First-principles data

| Crystal | Space group | System | Theory | Remark | Change in the work of rigid separation from the pure host value, per manganese atom [eV] | Peak cohesive stress in unrelaxed cleavage, approximated by the stress at r2SCAN's peak-stress opening [GPa] | Relative change in cohesive strength vs. the pure crystal (estimated at the r2SCAN peak-stress separation) [%] |
|---|---|---|---|---|---|---|---|
| Cu | Fm-3m | (111) cleavage through a layer of substitutional Mn on Cu sites, 9.04 Mn atoms/nm² (1 per 2 primitive surface cells), charge-neutral supercell, cleaved between atomic layers 2.06 Å apart | RPBE on rescaled r2SCAN geometries | not checked against measurements | 0.11 | 18.1 | 4.6 |